Calculated properties

monoclinic KO3Cl, (010)-oriented surface, 8.4 Å slab by PET-MAD-S 1.6 (machine-learned potential) → surface formation energy 0.24 J/m²